HSE06 on r2SCAN geometries run on a-InGaO (In:Ga = 3:1), In atom (bonded to 6 O; 3.64 Å from the defect) at an O vacancy (charge +2; the missing O was bonded to 3 In and 1 Ga; nearest metals In at 2.1 Å, In at 2.2 Å, In at 2.6 Å, Ga at 2.6 Å and In at 3.6 Å) (remark: such values missed their lab check, which had only other elements; a learned potential made the glass) finished: ¹¹⁵In NMR quadrupolar coupling parameter C_Q = 143 MHz
optB86b-vdW run on bilayer of BiTeI (Te-Bi-I from the bottom) in AbC AcB stacking, stacking notation starts at the bottom, capitals mark anions (remark: not checked against measurements) finished: theoretical bandgap energy = 1.23 eV